Calculated properties

crystal  case  method  remark  result
hydroxylated α-Al2O3(0001) surface with 15.3 bridging OH groups per nm²  band of the symmetric Mo-F stretch of F bonded to Mo (mixed with the Al-O stretch of OH bonded to two Al; bend of OH bonded to two Al; one mode per cell) at the reacting site before the step O-H* + O-MoF5* → (O)2MoF4* + HF (earlier: MoF6 binds at O-H and loses F as HF), computational cell 1.4 nm² in area  r2SCAN+rVV10  -  avg. bond length (stretching bonds) 1.858 Å; longitudinal interatomic force constant (Cartesian IFC) of the bond 22.3 eV/Å²
alpha-cristobalite SiO2 (101) surface carrying 4.9 × 10¹⁴ single silanols/cm²  band of the antisymmetric Si-O stretch of O bonded to two Si (one mode per cell) at the reacting site before the step O-SiMe3* + SiH2Cl2 → O-SiH2Cl* + SiMe3Cl (earlier: SiMe3(NMe2) binds at O-H and loses NMe2 as HNMe2), computational cell 1.6 nm² in area  r2SCAN+rVV10  -  avg. bond length (stretching bonds) 1.626 Å; longitudinal interatomic force constant (Cartesian IFC) of the bond 25.6 eV/Å²
hydroxylated m-ZrO2(001) with 7.5 bridging OH/nm²  band of the O-H stretch of hydrogen-bonded OH bonded to two Zr (4 modes per cell), computational cell 1.1 nm² in area  HSE06-D3(BJ)  -  avg. bond length (stretching bonds) 0.970 Å
clean GaN(10-10)  band of the symmetric Ga-N stretch of N bonded to three Ga and Hf (mixed with the skeletal bend at Ga bonded to four N; 2 modes per cell) at the reacting site after the step Hf(NMe2)4 → Hf(NMe2)3* + NMe2*, computational cell 1.0 nm² in area  PBEsol  the product may have lower forms  avg. bond length (stretching bonds) 2.001 Å
clean Ir(111)  band of the antisymmetric Ir-O stretch of O bonded to three Ir (2 modes per cell) at the reacting site after the step MoO2Cl2 → MoOCl2* + O*, computational cell 1.0 nm² in area  PBEsol  the product may have lower forms  avg. bond length (stretching bonds) 2.046 Å
amorphous InGaZnO4 with 6.9 OH per nm²  band of the Al-O stretch of O bonded to Al, Ga and In (mixed with the In-O stretch of O bonded to Al, Ga and In; one mode per cell) at the reacting site after the step O-AlMe(OiPr)* + H2O → O-Al(OH)(OiPr)* + CH4 (earlier: AlMe2(OiPr) monomer binds at O-H and loses Me as CH4), 1.2 nm² cell  rev-vdW-DF2  one small patch, and a learned potential made the glass; the product may have lower forms  avg. bond length (stretching bonds) 1.790 Å
amorphous Si3N4 with 4.3 NH2 and 4.3 NH per nm²  band of the antisymmetric N-H stretch of hydrogen-bonded NH2 bonded to Si (one mode per cell) at the reacting site before the step N-H* + SiMe3(NMe2) → N-SiMe3* + HNMe2, 1.2 nm² cell  rev-vdW-DF2  one small patch, and a learned potential made the glass  avg. bond length (stretching bonds) 1.017 Å
clean (100) face of germanium with p(2×2)-ordered buckled dimers  band of the C-H stretch of CH3 bonded to N (the higher in wavenumber of 2 such; one mode per cell) at the reacting site after the step Hf(NEtMe)4 → Hf(NEtMe)3* + NEtMe*, computational cell 1.3 nm² in area  rev-vdW-DF2  the product may have lower forms  avg. bond length (stretching bonds) 1.111 Å
otherwise hydrogen-terminated Si(110) surface  band of the Si-H stretch of SiH bonded to three Si (2 modes per cell) beside the reacting site before the step Ga(CH3)3(g) → Ga(CH3)2* + CH3* (at two bonded surface atoms (bare Si and bare Si)), computational cell 1.3 nm² in area  PBEsol  -  avg. bond length (stretching bonds) 1.508 Å
Si0.5Ge0.5(100)-(2×1):H (one H bonded to each dimer atom)  band of the symmetric N-C stretch of CH3 bonded to N (3 modes per cell) at the reacting site after the step Si-H* + Hf(NMe2)4 → Si-Hf(NMe2)3* + HNMe2, computational cell 1.2 nm² in area  r2SCAN+rVV10  one random arrangement of the alloy; the product may have lower forms  avg. bond length (stretching bonds) 1.450 Å; longitudinal interatomic force constant (Cartesian IFC) of the bond 20.2 eV/Å²; contrib. of named motion to band 76 %
bare Mo(110)  band of the Pt-C stretch of CH3 bonded to two Mo and Pt (mixed with the Pt-C stretch of CH3 bonded to Pt; one mode per cell) at the reacting site after the step Pt(MeCp)Me3 → Pt(MeCp)Me2* + Me*, 1.1 nm² cell  rev-vdW-DF2  other bonds also changed, which the equation doesn't show; the product may have lower forms  avg. bond length (stretching bonds) 2.109 Å
Ru(0001), with a quarter layer of O in hcp hollows (2×2)  band of the antisymmetric C-H stretch of CH3 bonded to Ru (2 modes per cell) at the reacting site after the step Pt(MeCp)Me3 → Pt(MeCp)Me2* + Me*, computational cell 1.0 nm² in area  r2SCAN+rVV10  the product may have lower forms  avg. bond length (stretching bonds) 1.094 Å; longitudinal interatomic force constant (Cartesian IFC) of the bond 29.9 eV/Å²
hydroxylated m-HfO2(-111) with 2.3 terminal and 2.3 bridging OH groups per nm²  band of the Hf-O stretch of OH bonded to Hf and Zn (one mode per cell) at the reacting site after the step O-H* + ZnEt2 → O-ZnEt* + C2H6, computational cell 1.3 nm² in area  r2SCAN+rVV10  the product may have lower forms  avg. bond length (stretching bonds) 2.089 Å; longitudinal interatomic force constant (Cartesian IFC) of the bond 9.1 eV/Å²
AlN(10-10) surface with each top-layer Al capped by one OH and each top-layer N by one H  band of the Al-O stretch of OH bonded to Al (2 modes per cell) at the reacting site after the step O-H* + MoO2Cl2 → O-MoO2Cl* + HCl, computational cell 0.9 nm² in area  rev-vdW-DF2  the product may have lower forms  avg. bond length (stretching bonds) 1.746 Å
clean W(110)  band of the Mo-O stretch of O bonded to Mo and W (mixed with the W-O stretch of O bonded to Mo and W; one mode per cell) at the reacting site after the step MoO2Cl2 → MoO2Cl* + Cl*, computational cell 1.1 nm² in area  rev-vdW-DF2  the product may have lower forms  avg. bond length (stretching bonds) 1.876 Å
diamond (111) slab with every top-layer C capped by a single H  band of the symmetric N-C stretch of CH3 bonded to N (mixed with the motion of the slab's own bonds; 4 modes per cell) at the reacting site after the step C-H* + Hf(NMe2)4 → C-Hf(NMe2)3* + HNMe2, computational cell 0.9 nm² in area  r2SCAN+rVV10  the product may have lower forms  avg. bond length (stretching bonds) 1.450 Å; longitudinal interatomic force constant (Cartesian IFC) of the bond 20.0 eV/Å²